At the r2SCAN+rVV10 level, a surface Al atom (bonded to 3 O, and to Cl of the adsorbate; 0.3 Å above the adsorbate-free surface's top heavy atom) beside intact adsorbed SiHCl3 on bare α-Al2O3(0001) (coverage 0.73 per nm²) (remark: at best metastable, as a reacted form is lower; a bond of the surface opens) shows a minimum Al–O bond length of 1.72 Å, a max. Al-O bond distance of 1.73 Å and a length of the Al-Cl bond to the adsorbed species of 2.24 Å.